## free-standing Hf$_{0.5}$Zr$_{0.5}$O$_{2}$ slab (parent phase: monoclinic P21/c, orientation: (100), cation layers: 6), layered Hf/Zr ordering, 2 adsorbed H$_{2}$O per face, 27 Å² surface cell
r2SCAN+rVV10 results
remark: not checked against measurements; sensitive to the arrangement of H; the k-mesh can miss a band edge
ionisation energy (mean of both faces): 6.79 eV
electron affinity (mean of both faces): 2.39 eV
computed band gap (counting any surface states): 4.4 eV

## native oxide of tungsten, modeled as amorphous WO$_{3}$ with 4.1 OH per nm², reaction [C4H12NSi]H* + HfCl4 → [C4H12NSi]HfCl3* + HCl at a full inhibitor layer of bis(dimethylamino)dimethylsilane (bound by SiMe2(NMe2)2 + 2 H* → SiC4H13N* + C2H7N; 2.0 per nm²), 1.46 nm² supercell, gas pressure 10 Pa
transition-state theory on ωB97M-V//r2SCAN+rVV10 results
remark: not checked against measurements; a product has no bond to the surface, and might desorb; from a constrained structure, not a true saddle; one patch of a glass that a learned potential made; other bonds change too; the products lie above the transition state; the reference layer relaxed to a lower form; with estimated vibrations
log10 of the net rate per site in s⁻¹, ignoring competing reactions (150 °C): -5.9
log10 of the net rate per site in s⁻¹, ignoring competing reactions (250 °C): -1.9
log10 of the net rate per site in s⁻¹, ignoring competing reactions (350 °C): -0.7

## amorphous SiO2 with 4.1 OH per nm², reaction O-[C3H9Si]* + Ru(dmpd)2 → O-Ru(dmpd)* + [C3H9Si]dmpd (Ru(dmpd)2 = bis(2,4-dimethylpentadienyl)ruthenium) at a full inhibitor layer of (dimethylamino)trimethylsilane (bound by SiMe3(NMe2) + H* → SiC3H9* + C2H7N; 2.8 per nm²), 1.45 nm² cell
HSE06-D3(BJ)//r2SCAN+rVV10 results
remark: not checked against measurements; from a constrained structure, not a true saddle; one patch of a glass that a learned potential made; the slab has a lower form
transition-state energy (relative to the separated reactants): 4.23 eV
activation barrier (from the adsorbed state): 4.88 eV

## TiO$_{2}$ in the α-PbO$_{2}$ structure with 2 Ti replaced by Al and 1 oxygen vacancy in a cell of 16 formula units, single quasirandom supercell with P1 symmetry at zero stress
r2SCAN+rVV10 results
remark: not checked against measurements; the α-PbO2-type cell's phonons weren't tested
shortest lattice constant: 4.517 Å
middle lattice constant: 4.882 Å
longest lattice constant: 5.465 Å
volume per formula unit: 30.12 Å³
largest displacement from an ideal site: 0.36 Å

## amorphous In-Zn mixed oxide with a molar In-to-Zn ratio of 1:1, Zn atom (bonded to 4 O; 3.87 Å from the defect) at an O vacancy holding one H (charge -1; as H on metal; the missing O was bonded to 4 In; nearest metals In at 1.9 Å, In at 2.1 Å, In at 2.3 Å, In at 2.6 Å and Zn at 3.1 Å)
HSE06 on r2SCAN geometries results
remark: such values missed their lab check; a learned potential made the glass; it may ionize in a larger cell; metals trap two of the electrons, and in HSE06 such forms are almost never as stable as charge +1
quadrupole coupling C_Q of ⁶⁷Zn: 26.8 MHz

## amorphous InGaZnO4, In atom (bonded to 5 O; 3.92 Å from the defect) at interstitial H (charge -1; as a hydroxyl; nearest metals Ga at 2.5 Å, Ga at 2.7 Å, In at 2.7 Å, Zn at 2.7 Å and Ga at 2.8 Å)
HSE06 on r2SCAN geometries results
remark: such values missed their lab check, which had only other elements; a learned potential made the glass; it may ionize in a larger cell; metals trap two of the electrons, and in HSE06 such forms are almost never as stable as charge +1; includes a lasting rearrangement of the glass; the sign means little, as η is near 1
quadrupole coupling C_Q of ¹¹⁵In: -60 MHz

## gaseous GeMe3(SiH3), name: trimethyl(silyl)germane
binary-encounter-Bethe (BEB) theory on Hartree-Fock orbitals with an ωB97M-V threshold results
remark: not checked against measurements
total electron-impact ionization cross section at 10 eV: 0.118 Å²
total electron-impact ionization cross section at 12 eV: 0.707 Å²
total electron-impact ionization cross section at 15 eV: 2.36 Å²
total electron-impact ionization cross section at 20 eV: 6.48 Å²
total electron-impact ionization cross section at 30 eV: 12.1 Å²
total electron-impact ionization cross section at 50 eV: 16.2 Å²

## V_O+H complex in a-InGaO with In:Ga = 1:2, E$_{F}$ at the conduction band edge, referenced to half the total energies of O$_{2}$ and H$_{2}$
r²SCAN results
remark: a learned potential made the glass; not checked against measurements
standard deviation over sites of the formation energy (charge +1): 0.35 eV

## BiPtSe (P2$_{1}$3, no. 198), r2SCAN-optimized geometry
r2SCAN + spin-orbit coupling + Boltzmann transport with a constant mean free path results
remark: the same calculation in r2SCAN missed its lab check; the mean Hall coefficient's sign depends on the scattering that is assumed
ordinary weak-field Hall coefficient at 295 K (negative if electron-like): 2.06 ×10⁻¹⁰ m³/C

## C(CH$_{2}$CH$_{3}$)CH$_{2}$CH$_{2}$CH$_{2}$CH$_{2}$CH$_{2}$ ring adsorbed on Mo(110)
optB88-vdW//rev-vdW-DF2 results
remark: the same calculation in rev-vdW-DF2 missed its lab check
formation energy (against CH4(g) and H2(g)): 4.85 eV

## CCH$_{2}$CH$_{2}$C* + O* → CCH$_{2}$CHC* + OH* on Ru(0001)
harmonic transition-state theory on r2SCAN+rVV10//rev-vdW-DF2 results
remark: the same calculation in rev-vdW-DF2 missed its lab check on barriers
log10 of the forward rate constant in s⁻¹ (200 °C, per site at unit coverages): -3.2
log10 of the forward rate constant in s⁻¹ (300 °C, per site at unit coverages): -0.4
log10 of the forward rate constant in s⁻¹ (400 °C, per site at unit coverages): 1.5
log10 of the backward rate constant in s⁻¹ (300 °C, per site at unit coverages): 3.5

## an interstitial O2 molecule in amorphous In-Ga-Zn oxide (In:Ga:Zn = 1:2:1), mean over sites beside voids
HISS results
remark: a learned potential made the glass; not checked against measurements, and a related check on crystals missed
effective correlation energy U: 0.30 eV

## clean C54-TiSi$_{2}$(001), C atom (bonded to 3 H and S) of intact adsorbed MeSH, 0.64 nm⁻² coverage
r2SCAN ΔSCF on r2SCAN+rVV10 geometries results
remark: not checked against measurements; the thin slab distorts; the surface is metastable, as it has a lower form
core-level C 1s binding-energy shift (relative to C bonded to 3 H and S in gaseous MeSH, after adding the adsorbate-free surface's work function): -2.15 eV
initial-state part of the C 1s shift (relative to C bonded to 3 H and S in gaseous MeSH, after adding the adsorbate-free surface's work function): 0.64 eV
final-state (screening) part of the C 1s shift (relative to C bonded to 3 H and S in gaseous MeSH, after adding the adsorbate-free surface's work function): -2.79 eV

## Dy-doped monoclinic Hf$_{0.5}$Zr$_{0.5}$O$_{2}$ (P21/c) with Dy on 12.5% of cation sites and charge-compensating vacancies on 3.12% of O sites, zero external stress, random alloy modelled by one Hf$_{14}$Zr$_{14}$Dy$_{4}$O$_{62}$ SQS
r2SCAN+rVV10 results
effective coordination number of O: 3.4
mean bond length of O: 2.141 Å

## acetylacetone (enol) adsorbed on hydroxylated monoclinic HfO2(-111), with 2.3 terminal OH and 2.3 bridging OH per nm², intact molecule, surface coverage 0.76 nm^-2
HSE06-D3//r2SCAN+rVV10 results
remark: not checked against measurements; at best metastable, as a reacted form is lower in r2SCAN+rVV10; a bond of the surface opens
adsorption energy (negative if bound): -1.59 eV

## an O vacancy holding one H in amorphous In-Ga-Zn oxide (In:Ga:Zn = 1:3:6), Fermi level at the conduction band minimum, against ½O2 and ½H2
HISS results
remark: a learned potential made the glass; not checked against measurements; some of its traps are shallow in r2SCAN, and may ionise in a larger cell
standard deviation over sites of the formation energy (charge -1): 0.41 eV

## InP, substitutional tin impurity at the phosphorus site (Sn$_\text{P}$)
r2SCAN+rVV10 results
distance from the Sn atom to its nearest neighbour, In (charge 0): 2.66 Å
displacement of the Sn atom from the lattice site (charge 0): 0.03 Å
distance from the Sn atom to its nearest neighbour, In (charge -1): 2.67 Å
displacement of the Sn atom from the lattice site (charge -1): 0.03 Å

## bixbyite In$_{2}$O$_{3}$, substitutional iron impurity at the indium site (Fe$_\text{In}$), S6-symmetric In site, charge +2, 3 unpaired electrons, no free-carrier scattering, 1e20 defects/cm³
PBEsol (partly with r2SCAN force constants) + T-matrix and Boltzmann transport results
remark: the same calculation in r2SCAN missed its lab check on dopants that give free carriers; leaves out scattering by the defect's spin or reorientation; the change in the bonds probably reaches beyond the atoms calculated
lattice thermal conductivity at 300 K (with only the defect's mass change): 12.5 W/(m K)

## amorphous multicomponent oxide with In, Ga and Zn cations in a mole ratio of 1:3:2, Ga atom (bonded to 5 O at 1.84 to 2.16 Å), melt-quench model no. 4, without defects
r2SCAN with semicore states results
remark: such values missed their lab check; a learned potential made the glass
quadrupole coupling C_Q of ⁷¹Ga: 23.9 MHz

## an antiparallel bilayer of PtSe2 sliding from AbC AcB to AbC BaC stacking, at -4% biaxial strain, sites lettered from the bottom, anions in capitals
optB86b-vdW results
remark: not checked against measurements; sensitive to the choice of valence shells
energy of a shear domain wall (Frenkel-Kontorova model): 0.775 eV/nm
energy of a tensile domain wall (Frenkel-Kontorova model): 1.352 eV/nm
width of a tensile domain wall (Frenkel-Kontorova model): 5.01 nm

## extra Mg atom in PSG with P:Si = 1:8, for q = +1, averaged over cells with only the lowest-energy site of each counted
r²SCAN results
remark: the glass is a bond-switching model; an electronic state is unsure
Bader charge of Mg: 1.58 e
net spin moment: 1 μB

## coherent, periodic multilayer of rock-salt-type MgO and BeO with layers parallel to (110), 5 and 1 cation planes in turn, stress-free, space group Pm, pseudocubic axes a ≤ b
LDA results
remark: the same calculation in r2SCAN+rVV10 missed its lab check
soft-mode frequency along a: 392 cm-1
soft-mode frequency along b: 392 cm-1
soft-mode frequency along c: 375 cm-1
soft-mode share of the ionic permittivity along a: 0.13
soft-mode share of the ionic permittivity along b: 0.13
soft-mode share of the ionic permittivity along c: 0.37

## gas-phase reaction WO2Cl2 → WO2Cl + Cl
CCSD(T)//PBE0-D3(BJ) results
bond dissociation enthalpy at 298 K: 439.0 kJ/mol

## the aqueous cleavage of the Si-F bond of SiH3-F by water, 3 further explicit waters, in pure water, associative path
LC-ωPBE-D3(BJ)/SMD//B3LYP-D4 results
remark: this method missed its lab check; no saddle was found, so a constrained structure stands in for it; in ωB97M-V/SMD it lies below a neighboring minimum, so is no barrier from that side
Gibbs energy of the first transition state relative to the separated reactants (Si-O forms, 25 °C): 19.4 kJ/mol

## a stack of MoS2, WS2 and WS2 (bottom to top) in AbA CaC AcA stacking, sites lettered from the bottom, anions in capitals, strained to a common lattice
LDA results
remark: not checked against measurements
valence band maximum relative to the vacuum above: -5.358 eV
conduction band minimum relative to the vacuum above: -4.315 eV

## 3C-SiC (F-43m), O on C's site next to a vacancy of Si, 3C polytype, charge -1, spin 1/2, about Cs symmetry, nucleus: Si with 4 C at 1.83 to 1.91 Å, 1.83 Å from the atom with the most spin
PBEsol on HSE06 geometries results
remark: not a gapped ground state in this method
net spin on the atom (in its Voronoi cell): 0.007 electrons

## HfO$_{2}$ (polar orthorhombic Pca2₁) doped with Sm on 12.5% of the cation sublattice and charge-balanced by vacancies on 3.12% of O sites, zero stress, one Hf$_{28}$Sm$_{4}$O$_{62}$ SQS supercell, best unconstrained minimum-energy path found for switching 32 f.u.
r2SCAN+rVV10 results
remark: 4f levels left out
volume per cation site (at the transition state): 34.37 Å³
computed band gap (at the transition state): 4.1 eV

## B2 HfRu (Pm-3m), r2SCAN structure
LAK + Boltzmann transport with a constant relaxation time results
remark: the same calculation in r2SCAN missed its lab check on Hall coefficients for a constant mean free path
ordinary weak-field Hall coefficient at 295 K (negative if electron-like): 6.18 ×10⁻¹⁰ m³/C

## germanium-doped InAs (F-43m) with a dopant concentration of 2.8×10²⁰ atoms/cm³ (1.56% of the arsenic replaced), periodic dopant array, charge state q = 0, cell fixed to the undoped r2SCAN+rVV10 lattice, no SOC
LAK on r2SCAN geometries results
remark: not checked against measurements
number of free holes per dopant: 1

## dissociation of adsorbed CH$_{3}$CH$_{2}$CH$_{2}$CH$_{3}$ into CH$_{3}$CH$_{2}$CH$_{2}$CH$_{2}$* and H* on Si-terminated t-WSi$_{2}$(112) (tetragonal)
RPBE//rev-vdW-DF2 results
remark: the reactant is unbound in this method, so this means little
activation barrier from the adsorbed reactant: 1.57 eV

## clean (111) facet of Cu, tricarbonyl(trimethylenemethane)ruthenium adsorbed on a full inhibitor layer of methanethiol (bound by MeSH → CH3S* + ½ H2; 6.1 per nm²), less one molecule per cell,, cell footprint 1.48 nm²
rev-vdW-DF2//r2SCAN+rVV10 results
remark: not checked against measurements
molecular adsorption energy (negative if bound): -0.71 eV

## borosilicate glass with four B to 15 Si (modelled as Si30B8O72), reaction B-O + HF → B-F + H-O of one molecule with one B-O bond, at one 1.37 Å bond picked for a low transition state, with the attacked B bonded to 3 O, and the leaving O to 1 B and 1 Si at an angle of 125° to the bond, in the product
r2SCAN+rVV10 results
remark: the glass is a bond-switching model; the attacked bond doesn't fully break
Bader charge of the attacked B: 2.46 e
Bader charge of the leaving O: -1.48 e
Bader charge of the molecule's F: -0.86 e
Bader charge of the transferred H: 0.68 e